Computed values

Crystal; Space group; Case; Theory; Result; measured
Ag2 Se1; C2/m; spin polarization neglected; HSE; calculated bandgap energy 2.11 eV; Ag2 Se1 (P212121): band gap 0.08 eV (293 K)
Au2 Bi2 Cd1 Cs2; C2/m; -; HSEsol; calculated bandgap energy 1.66 eV; -
Mo1 Ni2 O5; I41/amd; -; r²SCAN+U; "maximum atomic magnetic moment μ_max 1.66 Bohr magnetons; saturation magnetic polarisation Js 0.00 T; E(lowest non-FM order) − E(FM) -25 meV per magnetic atom"; -
BiSbF; R-3m; -; r²SCAN+rVV10; cell volume per atom 25.9 Å^3/atom; -
LiTlBr4; P21/c; -; r²SCAN+rVV10; "density 4.98 g/cc; energy relative to competing phases 19 meV/atom; cohesive energy Ec 2.59 eV per atom"; -
Cu4 Ga1 Mn1(01-12); P-3m1; -; r²SCAN; surface energy σ 1.08 J m-2; -
Mg5Ni3O8; I4/mmm; -; r²SCAN; cell volume per atom 9.2 Å^3/atom; -
Hg1 Mg1 S2; Pna21; -; HSE; calculated bandgap energy 2.40 eV; -